beta-As2Te3 in R-3m, No. 166 was studied in HSE06, where its calculated electronic band gap equals 0.52 eV. As measured, As2Te3 (monoclinic, C2/m) has a band gap of 1.0 eV (0 K). Mg4Ni2TiO8 (magnesium nickel titanium oxide) in I4/mmm, No. 139 was studied in HSE06, where its calculated electronic band gap equals 4.84 eV. Within HSE06, TaSbO3 in C2/m is found to have a calculated electronic band gap of 1.18 eV. NaLiBa2F6 in Fm-3m was studied in DD-r2SCANH with spin-orbit coupling, where its calculated electronic band gap equals 11.33 eV.